r2SCAN+rVV10 gives the etch step (*O)SiF3 + Cl(g) → *O• + SiClF3(g) (Cl• breaking the last Si-O back bond, from the Si side; once the site has reacted with 2 HF) on α-cristobalite SiO₂(101) with an F coverage of 4.9 nm⁻² (simulation cell with a 1.63 nm² cross-section parallel to the surface) (remark: not checked against measurements; without the halogen atom's spin-orbit coupling) an adsorption energy of the unreacted molecule (negative = exothermic) of -0.35 eV, an energy of reaction between the separated reactants and the separated products of 1.24 eV and an energy of the adsorbed product state with respect to the separated reactants of 0.81 eV.